With r2SCAN, we obtain for Hf2Ni3CuIn2 (P3m1) a nearest-neighbour bond length d(Ni–Cu) of 2.48 Å, a nearest-neighbour bond length d(Ni–In) of 2.55 Å, a Ni–Ni nearest-neighbor distance of 2.55 Å and a nearest-neighbour bond length d(Hf–Ni) of 2.66 Å. Calculations on C13H10CdFNO5 (P-1) with r2SCAN+rVV10 yield a pressure coefficient of the band gap dE_g/dP of -132 meV/GPa, a theoretical band gap volume deformation potential of 1.74 eV, a theoretical rate of change of the minimum vertical gap with the natural logarithm of volume of 1.69 eV and a bulk modulus of elasticity of 13.2 GPa. With r2SCAN+rVV10, we obtain for C2H6Br2S (P2_1/c, no. 14) a modulus of elasticity in shear of 5.2 GPa, a modulus of elasticity of 13.5 GPa, a Poisson's ratio (μ) of 0.30, a ρ_calc of 2.47 g cm⁻³, a bulk modulus of elasticity of 11.1 GPa and an A_U of 1.4. Calculations on LaCo2Al2B (P4/mmm) with r2SCAN yield a 400–700 nm absorption cross section per volume of a sphere in water in the small-particle limit of 15 μm²/μm³ and a 700–1350 nm absorption cross section per volume of a sphere in water in the small-particle limit of 7.3 μm²/μm³.